Crystal	Case	Method	Remark	Result
amorphous In-Ga-Zn-O (In:Ga:Zn = 2:1:2)	O atom (bonded to 1 In and 2 Zn; 3.40 Å from the defect) at an O vacancy (charge +2; the missing O was bonded to 2 In and 1 Ga; nearest metals Ga at 2.0 Å, In at 2.2 Å, In at 2.5 Å, Ga at 3.3 Å and Zn at 3.6 Å)	LAK on r²SCAN geometries	such values missed their lab check; a learned potential made the glass; includes a lasting rearrangement of the glass; the sign means little, as η is near 1	¹⁷O quadrupole coupling C_Q (eQV_zz/h) -1.31 MHz
a-In-Ga-O (cation ratio In:Ga = 1:2)	O atom (bonded to 3 Ga; 2.19 Å from the defect) at an O vacancy (charge +2; the missing O was bonded to 3 Ga; nearest metals Ga at 1.9 Å, Ga at 2.1 Å, Ga at 2.4 Å, Ga at 3.1 Å and In at 3.3 Å)	DFT (r2SCAN)	such values missed their lab check; a learned potential made the glass	¹⁷O quadrupole coupling C_Q (eQV_zz/h) 6.06 MHz; quadrupolar asymmetry 0.22